Computed values

LaCuSb2 (No. 129), neutral antisite Cu on the Sb sublattice (4-fold site), 32-site supercell, all Δμ = 0 relative to the elemental phases
functional: r²SCAN
remark: doubtful: it includes the strain energy of another functional's geometry
ΔEf: 1.9 eV

Zn2SSe (No. 115), neutral S vacancy, 32-site supercell, all Δμ = 0 relative to the elemental phases
functional: SevenNet-0 (machine-learned potential)
ΔEf: 3.7 eV

L12 Pd3Au, neutral Au vacancy, 32-atom host supercell, Au-rich regime
functional: GGA-PBE
ΔEf: 1.5 eV

Al2SeS (No. 187), neutral antisite Al on the Se sublattice, 32-site supercell, all Δμ = 0 relative to the elemental phases
functional: LDA
remark: doubtful: it includes the strain energy of another functional's geometry
ΔEf: 4.0 eV

LuCu5 (No. 216), neutral Lu vacancy, 24-atom host supercell, Cu-rich regime
functional: WC
remark: doubtful: it includes the strain energy of another functional's geometry
ΔEf: 2.4 eV

NaFeAs (No. 129), neutral antisite Na on the As sublattice, 24-site supercell, all Δμ = 0 relative to the elemental phases
functional: r²SCAN+rVV10
remark: doubtful: it includes the strain energy of another functional's geometry
ΔEf: 2.1 eV

ThSbTe (No. 129), neutral Sb vacancy, 24-site supercell, all Δμ = 0 relative to the elemental phases
functional: GGA-PBEsol
remark: doubtful
ΔEf: 1.5 eV

Ge3Si2 (No. 166), neutral Si self-interstitial, 30-atom host supercell, Ge-rich regime
functional: LDA
remark: doubtful: it includes the strain energy of another functional's geometry
ΔEf: 3.0 eV

PbCdSeTe (No. 160), neutral Te vacancy, 28-site supercell, all Δμ = 0 relative to the elemental phases
functional: PET-OMat-S (machine-learned potential)
ΔEf: 1.3 eV

Mg5In (No. 189), neutral Mg vacancy (next to 3 In and 9 Mg), 36-atom host supercell, Mg-rich regime
functional: GGA-PBE
ΔEf: 0.5 eV

In3Al3N4P2 (No. 156), neutral In vacancy (site 2 of 3), 36-site supercell, all Δμ = 0 relative to the elemental phases
functional: rSCAN
remark: doubtful: it includes the strain energy of another functional's geometry
ΔEf: -0.2 eV

HfTiMo2Si4 (Pm), neutral N interstitial, 32-atom cell, from the pure elements
functional: SevenNet-0 (machine-learned potential)
ΔEf: 0.1 eV

Si9Ge3N16 (No. 1), neutral N vacancy (site 3 of 16), 28-site supercell, all Δμ = 0 relative to the elemental phases
functional: r²SCAN
remark: doubtful: it includes the strain energy of another functional's geometry
ΔEf: 6.0 eV

4H-Ge, neutral Ge vacancy (site 1 of 2), 32-site supercell, all Δμ = 0 relative to the elemental phases
functional: GGA-PBE
ΔEf: 2.1 eV

In3GaP4 (No. 160), neutral In vacancy (site 2 of 3), 32-site supercell, all Δμ = 0 relative to the elemental phases
functional: PET-OMat-S (machine-learned potential)
ΔEf: 3.9 eV

Ti2CN (No. 166), neutral N vacancy, 32-site supercell, all Δμ = 0 relative to the elemental phases
functional: PET-MAD-S 1.6 (machine-learned potential)
ΔEf: 3.0 eV

WP (No. 187), neutral W vacancy, 36-atom host supercell, P-rich regime
functional: GGA-PBEsol
ΔEf: 0.1 eV

Sc2GaAlO6 (Cm), neutral Sc vacancy (6-fold site), 30-atom cell, from the pure elements
functional: r²SCAN
ΔEf: 12.2 eV

B20 RhGe (P213), neutral Ge vacancy, 32-atom cell, Rh-rich
functional: MACE-MPA-0 (machine-learned potential)
ΔEf: 0.2 eV

NaI (Fm-3m), neutral I vacancy, 32-atom cell, Na-rich
functional: MACE-MPA-0 (machine-learned potential)
ΔEf: -0.2 eV

TaWS3Se (No. 156), neutral Se vacancy, 24-site supercell, all Δμ = 0 relative to the elemental phases
functional: GGA-PBE
remark: doubtful: it includes the strain energy of another functional's geometry
ΔEf: 2.7 eV

Ag3CuNi2Sn2 (No. 38), neutral Ag vacancy (next to 4 Ag, 4 Ni and 4 Sn), 32-site supercell, all Δμ = 0 relative to the elemental phases
functional: GGA-PBE
remark: doubtful: it includes the strain energy of another functional's geometry
ΔEf: -0.2 eV

RbLaRu2O6 (No. 123), neutral O vacancy (site 3 of 3), 30-site supercell, all Δμ = 0 relative to the elemental phases
functional: MACE-MPA-0 (machine-learned potential)
ΔEf: 3.7 eV

Pd3Bi2S2 (R-3m), neutral Pd vacancy, 28-atom cell, from the pure elements
functional: PET-OMAD-S (machine-learned potential)
ΔEf: 0.3 eV

Ge11Si (No. 1), neutral Ge vacancy (site 11 of 11), 24-atom host supercell, Si-rich regime
functional: PET-MAD-S 1.6 (machine-learned potential)
ΔEf: 2.6 eV

In2AlN3 (No. 156), neutral In vacancy (site 2 of 4), 36-site supercell, all Δμ = 0 relative to the elemental phases
functional: GGA-PBE
ΔEf: 6.1 eV

Ga4Al3As7 (R3m), neutral Ga vacancy (site 3 of 4), 56-atom cell, from the pure elements
functional: SevenNet-l3i5 (machine-learned potential)
ΔEf: 2.1 eV

InGaAlP3 (No. 156), neutral P vacancy (next to 1 Al and 3 Ga), 24-site supercell, all Δμ = 0 relative to the elemental phases
functional: GGA-PBEsol
remark: doubtful
ΔEf: 3.2 eV

In3Al3As2Sb4 (No. 156), neutral antisite Al on the In sublattice (site 1 of 3), 48-site supercell, all Δμ = 0 relative to the elemental phases
functional: LDA
remark: doubtful: it includes the strain energy of another functional's geometry
ΔEf: -0.1 eV

TaNbCN (R3m), neutral C vacancy, 28-atom cell, from the pure elements
functional: GGA-PBE
ΔEf: 1.0 eV

zinc-blende BAs, neutral antisite B on the As sublattice, 54-atom host supercell, B-rich regime
functional: PET-MAD-S 1.6 (machine-learned potential)
ΔEf: 2.1 eV

Pb2ZrTiO6 (No. 99), neutral Pb vacancy (site 2 of 2), 30-site supercell, all Δμ = 0 relative to the elemental phases
functional: GGA-PBE
ΔEf: 4.1 eV